DFT results

| Crystal | Symmetry | System | Theory | Remark | Result |
|---|---|---|---|---|---|
| cubic osmium monosilicide (OsSi) | Pm-3m, no. 221 | disorder due to antisite defects, degree of long-range order 0.75 on a scale from 0 (random) to 1 (ordered), ferromagnetic initial guess | LDA on PBEsol geometries | the lattice partly rebuilt itself on relaxing; relaxed without spin | magnetic moment magnitude averaged over atoms 0.00 μB; highest absolute value of the atom-resolved magnetic moments mi 0.00 μB |
| cubic AlSc | Pm-3m, no. 221 | random distribution of Sc on the Al sublattice, defect concentration 12% on the Al sublattice, 6.1 per 100 sites overall, FM starting configuration | LDA on PBEsol geometries | relaxed without spin | magnetic moment magnitude averaged over atoms 0.00 μB; highest absolute value of the atom-resolved magnetic moments mi 0.00 μB |
| cubic cobalt aluminide (CoAl) | Pm-3m, no. 221 | random distribution of Co on the Al sublattice, defect concentration 6% on the Al sublattice, 2.8 per 100 sites overall, FM starting configuration | PBEsol | - | magnetic moment magnitude averaged over atoms 0.09 μB; highest absolute value of the atom-resolved magnetic moments mi 1.65 μB |
| cubic trinickel aluminide (Ni3Al) | Pm-3m, no. 221 | vacancies created by randomly removing Al atoms, defect concentration 48% on the Al sublattice, 12.0 per 100 sites overall, FM starting configuration | LDA on PBEsol geometries | any ferromagnetism of this host is weak, and may not be real; the lattice partly rebuilt itself on relaxing; a cell changed shape, which a film might not allow | magnetic moment magnitude averaged over atoms 0.23 μB; highest absolute value of the atom-resolved magnetic moments mi 0.65 μB |
| tetragonal molybdenum disilicide (MoSi2) | I4/mmm, no. 139 | random distribution of Mo on the Si sublattice, defect concentration 5% on the Si sublattice, 3.2 per 100 sites overall, FM starting configuration | r²SCAN on PBEsol geometries | this functional tends to overestimate metals' moments; relaxed without spin | magnetic moment magnitude averaged over atoms 0.00 μB; highest absolute value of the atom-resolved magnetic moments mi 0.35 μB |
| V3Si in the amorphous state | - | melt-and-quench model, FM starting guess for the moments | LDA on PBEsol geometries | a learned potential made the glass | mean site moment size 0.00 μB; peak magnitude of the atomic magnetic moments 0.00 μB |
| hexagonal pentatitanium trisilicide (Ti5Si3) | P6_3/mcm, no. 193 | vacancies created by randomly removing Ti atoms, defect concentration 10% on the Ti sublattice, 6.2 per 100 sites overall, FM starting configuration | LDA on PBEsol geometries | relaxed without spin | magnetic moment magnitude averaged over atoms 0.00 μB; highest absolute value of the atom-resolved magnetic moments mi 0.00 μB |
| cubic AlOs | Pm-3m, no. 221 | disorder due to antisite defects, degree of long-range order 0.00 on a scale from 0 (random) to 1 (ordered), ferromagnetic initial guess | LDA on PBEsol geometries | the lattice partly rebuilt itself on relaxing; a cell changed shape, which a film might not allow; relaxed without spin | magnetic moment magnitude averaged over atoms 0.00 μB; highest absolute value of the atom-resolved magnetic moments mi 0.00 μB |